DFT results

| Crystal | Space group | System | Functional | Remark | Result |
|---|---|---|---|---|---|
| Mn-Ag-Al compound Mn2AgAl3 | P4/mmm | (101) slab, 10.7 Å thick layer | DFT-LDA | - | theoretical band gap 0.0 eV |
| Ba8Sr4O11N | C2 | - | TASK | - | largest spin moment on one atom 0.627 μB |
| Sc2N | R-3m | (11-20) surface, 4.8 Å film | hybrid DFT (HSE06) | - | theoretical band gap 0.0 eV |
| NaMnO4 | P21/c | Cr substituting for Mn, 1 in 4 | MN15-L | - | net spin moment of the cell 1 μB; largest spin moment on one atom 0.690 μB |
| Ba3Cu2O5 (barium copper oxide) | - | (010)-oriented film, ~8 Å thick, indexed on the ordered crystal's axes, outermost Ba replaced by Ca | DFT (PBEsol) | - | mean distance to the nearest neighbour 2.079 Å; height between the outermost atoms 6.631 Å; distance from a replaced site to the nearest atom of the rest of the film 2.364 Å |
| Ta-W-Ru compound Ta3WRu2 | Imma | - | DFT (PBEsol) | - | lowest optical phonon at the zone centre (negative if imaginary) 96.19 cm⁻¹ |
| RbScO2 | I-42d | (110) surface, 8.4 Å film | DFT (r2SCAN) | - | surface energy 1.1 J/m² |
| Ca-Mg-Au compound CaMg4Au2 | P42/mnm | (001) slab, 6.7 Å thick layer | r2SCAN+SOC | doubtful | density of states within about 0.2 eV of the Fermi level 0.499 states/eV per atom |
| Ca-Mg-Co-Rh compound Ca4Mg2CoRh3 | C2 | - | HISS | - | magnetic moment 0.2 μB per atom |
| Ni4CuIn | F-43m | - | DFT (r2SCAN) | not the ground state; doubtful | lattice constant a 6.663 Å |
| CsNO2 | P3121 | Ge-on-N substitution, 5.56% Ge-doped | DFT (r2SCAN) | - | lattice constant a 5.983 Å; lattice constant c 7.917 Å; mean distance from the doped site to its 2 nearest neighbours 1.693 Å; change in volume per atom 1.518 % |
| BaHfS3 | Cmmm | - | BLYP | - | theoretical widest gap near the Fermi level 0.900 eV; theoretical gap between filled and empty levels 0.900 eV |
| L12 ZrPt3 | Pm-3m | - | hybrid DFT (HSE06) | - | theoretical band gap 0.0 eV |
| AsP | P3m1 | sheet, 1 layer | DFT-LDA | - | cleavage energy 0.3 J/m² |
| Nb-Au compound Nb4Au | C2/m | - | hybrid DFT (HSE06) | - | theoretical band gap 0.0 eV |
| ordered In0.5Ga0.5Cl3 | - | two-dimensional crystal | DFT-LDA | - | mean in-plane Young's modulus of the sheet 23.65 N/m |
| Rh-Sn compound Rh3Sn4 | R-3m | (10-11) slab, 10.5 Å thick layer | DFT (PBEsol) | - | density of states within about 0.2 eV of the Fermi level 0.557 states/eV per atom |
| Ti-Ta-Mo-Al compound TiTaMo2Al8 | Imm2 | neutral Al monovacancy (next to 6 Al, 3 Mo, 1 Ta and 2 Ti), 36 atoms per supercell, pure elements as reference | mBEEF | doubtful: it includes the strain energy of another functional's geometry | formation energy 1.9 eV |
| In5PAs3Sb(010) | Imm2 | 8.7 Å thick layer | hybrid DFT (HSE06) | - | theoretical smallest direct gap 1.257 eV |
| Sc2C (scandium carbide) | P-3m1 | (10-10) slab, 11.4 Å thick layer | DFT (r2SCAN) | doubtful: the cells may differ in a second way, such as a distortion that only some of them made, so their differences needn't come from the stated change | surface energy 1.6 J/m² |
| Y2Ag2Mg2Ga | Cm | - | r2SCAN+D3(BJ)-ATM+SOC | - | density of states within about 0.4 eV of the Fermi level 0.578 states/eV per atom; energy of mixing from Y2Ag2Ga3 and Y2Ag2Mg3 in the C2/m structure 7.196 meV/atom |
| BaCaAsP | P3m1 | - | BEEF-vdW | - | theoretical band gap 0.2 eV |
| Bi5SbTe9 | P3m1 | - | r2SCAN+D3(BJ)-ATM | - | theoretical widest gap near the Fermi level 0.638 eV; theoretical gap between filled and empty levels 0.638 eV |
| Sr2ZrMnO6 | Fm-3m | - | vdW-DF-C09 | not the ground state | largest spin moment on one atom 2.546 μB |
| Al6BAs7 | R3m | Be-on-B substitution, sublattice concentration 1/4 | PET-OMat-S (machine-learned potential) | - | substitution energy -1.5 eV |
| beta-MoGe2 | I4/mmm | Re-on-Ge substitution, sublattice concentration 1/18 | DFT (PBEsol) | - | substitution energy 3.0 eV |
| Sr-Zn-Rh-Sn compound SrZnRhSn2 | P4/nmm | (100) slab, 9.1 Å thick layer | DFT (r2SCAN) | - | surface energy 0.9 J/m² |
| Sc2Pt4AlGe (scandium platinum aluminum germanide) | Amm2 | neutral Pt monovacancy (next to 1 Al, 2 Ge, 4 Pt and 4 Sc), 24 atoms per supercell, pure elements as reference | TM | doubtful: it includes the strain energy of another functional's geometry | formation energy 2.4 eV |
| LaPdGe2 (lanthanum palladium germanide) | Cmcm | (001) slab, 8.8 Å thick layer | vdW-DF2 | - | density of states within about 0.2 eV of the Fermi level 0.517 states/eV per atom |
| Ba3RuCu2O9 (barium ruthenium copper oxide) | P-3m1 | neutral H interstitial, 30-atom simulation cell | PBEsol+DMFT | - | largest lasting moment of a d shell in the paramagnet 1.623 μB; largest instantaneous moment of a d shell 2.207 μB |
| Ru-Cu-Al compound RuCuAl2 | Fm-3m | (110) slab, 8.4 Å thick layer | r2SCAN+SOC | - | work function 4.8 eV |
| Ti-Ru-Ni-Al compound TiRuNiAl | F-43m | neutral Al-on-Ni antisite, 32-atom simulation cell | HSEsol | - | density of states within about 0.4 eV of the Fermi level 0.512 states/eV per atom |